Computed values

According to r2SCAN+rVV10, perovskite BaTiO3 with 2 substitutional Gd_Ba and 1 V_Ba in 8 formula units (lowest-energy arrangement identified, zero stress, space group P4mm) (remark: not checked against measurements; functionals give different forms of the perovskite cell) has a largest displacement of O from its ideal site of 0.38 Å.

According to r2SCAN+rVV10, Ruddlesden-Popper Sr5Ti4O13 with Sr-site Ca substitution (x = 4/2 per formula unit) (stress-free C2221 structure, lowest-energy arrangement identified) (remark: not checked against measurements) has a largest displacement of O from its ideal site of 0.45 Å.

At the r2SCAN+rVV10 level, a perovskite cell of 8 BaZrO3 units with 6 of its zirconium atoms replaced by tin (stress-free P4/mmm structure, one SQS configuration) (remark: not checked against measurements) shows a largest displacement of O from its ideal site of 0.02 Å.

At the r2SCAN+rVV10 level, rutile TiO2 with 1 Y for Ti and 1 Sb for Ti in 16 formula units (lowest arrangement found, stress-free, space group Cm) (remark: not checked against measurements; the rutile cell can't hold a distortion that may lower it) shows a largest displacement of O from its ideal site of 0.32 Å.

According to r2SCAN+rVV10, a (001) superlattice composed of the perovskites SrTiO3 and SrZrO3 (monoclinic Pc, 1:3 cation planes per period, zero-stress geometry) (remark: not checked against measurements) has a largest displacement of O from its ideal site of 0.54 Å.